First-principles data

Ba6Ti2Nb10Si8O51 (#1) | r²SCAN | effective mass of holes at an angle of 2° to [01−1]: 3.8 m_e | hole effective mass at 3° from the a* axis: 9.2 m_e
vanadium dioxide fluoride (#1) | r²SCAN | effective hole mass at 17 degrees from the direction perpendicular to the a–c plane: 2.1 m_e | effective mass of holes at an angle of 3° to [101]: 4.6 m_e | hole effective mass at 25° from the a* axis: 37 m_e
KNbOCl4 (#5) | r2SCAN+rVV10 | hole effective mass at 4° from the c axis: 2.1 m_e | hole effective mass at 4° from the a* axis: 5.5 m_e | hole mass along the b-axis: 31 m_e
Li4Ca2ThAs4 (#71) | r²SCAN | hole mass along the b-axis: 0.23 m_e | hole eff. mass (a direction): 0.39 m_e | c-axis hole effective mass: 2.0 m_e
TlIn2GaF6 (#148) | r²SCAN | valence-band hole effective mass within the ab plane: 5.5 m_e | c-axis hole effective mass: 0.80 m_e
Sm3Ti3O8Se2 (#11) | r2SCAN+U | hole eff. mass (a direction): 5.7 m_e
PbVWO6 (#5) | r2SCAN+U | effective mass of holes at an angle of 10° to [10−1]: 2.3 m_e | effective mass of holes at an angle of 7° to [101]: 3.4 m_e | hole mass along the b-axis: 8.6 m_e
RbK4CuAs2 (#194) | r2SCAN+rVV10 | valence-band hole effective mass within the ab plane: 3.4 m_e | c-axis hole effective mass: 14 m_e
Na2ZrTeSe2 (#12) | r2SCAN+rVV10 | hole effective mass at 17° from the a* axis: 0.28 m_e | hole mass along the b-axis: 0.87 m_e | hole effective mass at 17° from the c axis: 0.91 m_e
Ba2YFe3O8 (#123) | r2SCAN+U | valence-band hole effective mass within the ab plane: 0.46 m_e
V3O4F2 (#7) | r2SCAN+U | hole effective mass at 5° from the c axis: 4.1 m_e | hole mass along the b-axis: 6.3 m_e | hole effective mass at 5° from the a* axis: 11 m_e
C11H12ClNO4 (#2) | r2SCAN+rVV10 | effective mass of holes at 11° to the a-axis: 8.9 m_e | effective mass of holes at an angle of 18° to [01−1]: 31 m_e
Ca5MnS6 (C2/m) | r²SCAN | effective mass of holes at 12° to the a-axis: 5.0 m_e | hole mass along the b-axis: 8.1 m_e | m* of holes at 12° from the normal to (001): 14 m_e
Hg2BrF2 (#2) | r2SCAN+rVV10 | effective hole mass along a direction 6 degrees from the crystallographic b axis: 1.0 m_e | hole effective mass at 20° from the a* axis: 1.7 m_e | m* of holes at 9° from the normal to (001): 4.0 m_e
Fr2NaAsO4 (#11) | r²SCAN | hole mass along the b-axis: 4.1 m_e | hole effective mass at 2° from the a* axis: 9.6 m_e | hole effective mass at 2° from the c axis: 39 m_e
Cs3NaRe6(CN)6Se8 (Pmn21) | r²SCAN | hole mass along the b-axis: 8.2 m_e | c-axis hole effective mass: 13 m_e | hole eff. mass (a direction): 17 m_e
K2OsI2Cl4 (#12) | r2SCAN+rVV10 | m* of holes at 20° from the normal to (001): 3.5 m_e | hole mass along the b-axis: 12 m_e
BeGa2S4 (#121) | r²SCAN | valence-band hole effective mass within the ab plane: 1.1 m_e | c-axis hole effective mass: 1.0 m_e
KBiHgBr6 (P312) | r2SCAN+rVV10 | valence-band hole effective mass within the ab plane: 7.6 m_e | c-axis hole effective mass: 2.8 m_e
CuSn(BO3)2 (#2) | r²SCAN | effective hole mass along a direction 6 degrees from the crystallographic b axis: 9.1 m_e | effective mass of holes at 22° to the a-axis: 20 m_e | m* of holes at 4° from the normal to (001): 48 m_e
LiPbVO5 (C2/c) | r²SCAN | hole effective mass at 18° from the c axis: 3.5 m_e | hole effective mass at 18° from the a* axis: 7.7 m_e | hole mass along the b-axis: 11 m_e
C6H5AgN2O2S (#19) | r2SCAN+rVV10 | hole mass along the b-axis: 11 m_e | c-axis hole effective mass: 25 m_e | hole eff. mass (a direction): 34 m_e
ZrP2O6F2 (#164) | r2SCAN+rVV10 | valence-band hole effective mass within the ab plane: 1.6 m_e | c-axis hole effective mass: 47 m_e
Rb2LaNpS4 (#10) | r2SCAN+rVV10 | hole mass along the b-axis: 1.7 m_e | effective mass of holes in the [101] direction: 3.0 m_e
Na2CoFeF8 (#65) | r2SCAN+U | hole eff. mass (a direction): 1.9 m_e | c-axis hole effective mass: 11 m_e
ordered PtSe0.5S1.5 (#12) | r2SCAN+rVV10 | hole effective mass at 17° from the c axis: 0.93 m_e | hole mass along the b-axis: 1.5 m_e | hole effective mass at 17° from the a* axis: 3.1 m_e
LiBaBiSe3 (#11) | r2SCAN+rVV10 | hole effective mass at 12° from the a* axis: 1.2 m_e | hole mass along the b-axis: 1.5 m_e | hole effective mass at 12° from the c axis: 3.1 m_e
Cs2HgGeS4 (#5) | r2SCAN+rVV10 | effective mass of holes at 9° to the a-axis: 3.2 m_e | hole mass along the b-axis: 3.8 m_e | m* of holes at 9° from the normal to (001): 5.9 m_e
BaAu2SnSe4 (C2221) | r2SCAN+rVV10 | c-axis hole effective mass: 0.36 m_e | hole mass along the b-axis: 0.38 m_e | hole eff. mass (a direction): 0.97 m_e
Li2PmSmSe4 (#10) | r²SCAN | hole effective mass along a*: 0.34 m_e | hole mass along the b-axis: 1.9 m_e | c-axis hole effective mass: 1.9 m_e
CsPaH2Br8 (#2) | r2SCAN+rVV10 | effective hole mass at 3 degrees from the direction perpendicular to the a–c plane: 2.8 m_e | effective mass of holes at 4° to the a-axis: 3.6 m_e | m* of holes at 6° from the normal to (001): 12 m_e
magnesium manganese(III) oxide (#8) | r2SCAN+U | hole mass along the b-axis: 1.4 m_e | m* of holes at 18° from the normal to (001): 1.9 m_e